According to r2SCAN, the (101) surface of SrV2O5 in Pmmn has a specific surface energy of 0.83 J/m^2.